DFT results

Within r2SCAN, the Nd-Zn compound NdZn<sub>3</sub> in Pnma is found to have a plasma frequency of 3.3 eV, a v<sub>F</sub>,rms of 0.38 ×10⁶ m/s, a N(E<sub>F</sub>) for both spins of 0.55 per eV per atom, an electron–phonon coupling constant λ of 0.67, an electron–phonon transport coupling constant λ<sub>tr</sub> of 0.69 and a median phonon energy weighted by α_tr²F(ω)/ω of 10 meV. Within r2SCAN+U, InTiF<sub>5</sub> (indium titanium fluoride) in Immm is found to have a vibrational frequency with the highest IR intensity of 541 cm-1, an integrated IR intensity (strongest peak) of 1456 km/mol, a ΣI_IR of 4264 km/mol and a highest polar LO phonon frequency of 734 cm-1. Ag2ZnIn2S5 in Cm was studied in r2SCAN, where its mean onsite force constant of the silver atoms equals 46 N/m, its mean onsite force constant of the zinc atoms equals 97 N/m, its mean onsite force constant of the indium atoms equals 156 N/m and its mean onsite force constant of the sulfur atoms equals 132 N/m. Within r2SCAN, Na<sub>4</sub>UO<sub>5</sub> (sodium uranium oxide) in I4/m (T = 300 K) is found to have a κ<sub>L</sub> along a in a single 100 nm grain of 2.6 W m⁻¹ K⁻¹, an intragranular κ<sub>lat</sub> along the b axis (grain size 100 nm) of 2.6 W m⁻¹ K⁻¹ and an intragrain lattice thermal conductivity along c for a grain size of 100 nm of 4.9 W m⁻¹ K⁻¹. Within r2SCAN+rVV10, orthorhombic MgCaBaSb2 in Cmc2_1 is found to have a square root of the per-axis mean-square displacement (MSD) of Ba at 298 K of 0.115 Å, a square root of the per-axis mean-square displacement (MSD) of Ca at 298 K of 0.109 Å, a square root of the per-axis mean-square displacement (MSD) of Mg at 298 K of 0.112 Å and a square root of the per-axis mean-square displacement (MSD) of Sb at 298 K of 0.101 Å. Within r2SCAN, YPd5Al2 in I4/mmm is found to have an electron–phonon coupling constant λ of 0.13, a Σλ_ν/λ for the three lowest phonon branches (ν = 1–3) of 23 %, a superconducting T<sub>c</sub> of 0.00 K, a superconducting critical temperature T<sub>c</sub> (anisotropic calculation) of 0.00 K, an electronic specific heat coefficient γ including electron-phonon enhancement of 4.9 mJ/(K² mol of formula units) and a N(E<sub>F</sub>) for both spins of 0.23 per eV per atom. Fe2TiSi in Fm-3m (at 600 K) was studied in r2SCAN, where its lattice thermal conductivity equals 39 W m⁻¹ K⁻¹, its isotope-pure lattice thermal conductivity (LTC) equals 43 W m⁻¹ K⁻¹, its phonon thermal conductivity for a grain size of 100 nm equals 29 W m⁻¹ K⁻¹, its lattice thermal diffusivity equals 11 mm²/s, its volumetric specific heat at constant volume equals 3.53 MJ/(m³ K) and its heat-capacity-weighted anharmonic phonon linewidth as a percentage of frequency equals 0.34. Within r2SCAN+rVV10, Ga<sub>4</sub>GeSb<sub>2</sub>Te in I-42m (T = 600 K) is found to have a cubic force at classical thermal amplitudes (% of harmonic) of 25, a percent of heat-carrying phonon scattering due to four-phonon processes of 20 and a percentage of κ<sub>lat</sub> carried by phonon coherences of 2. Na<sub>3</sub>YC<sub>3</sub>O<sub>9</sub> in Ama2 was studied in r2SCAN, where its highest polar LO phonon frequency equals 1614 cm-1. the Sr-Pb compound Sr<sub>2</sub>Pb<sub>3</sub> in P4/mbm was studied in PBEsol + SOC, where its superconducting Tc (mu* = 0.10) equals 1.6 K and its superconducting Tc (mu* = 0.16) equals 0.75 K. Within r2SCAN, AgMgGaF6 in P-31c (at 300 K) is found to have a 50% quantile of the κ<sub>L</sub>-weighted phonon frequency distribution for a 100 nm grain size of 55 cm-1 and a 90% quantile of the κ<sub>L</sub>-weighted phonon frequency distribution for a 100 nm grain size of 251 cm-1. Sr<sub>3</sub>CoInO<sub>6</sub> (strontium cobalt indium oxide) in R-3c (T = 300 K) was studied in r2SCAN+U, where its median MFP of heat-carrying phonons equals 42 nm, its median group velocity of heat-carrying phonons equals 3.2 km s⁻¹ and its median phonon lifetime (heat-carrying modes) equals 11 ps.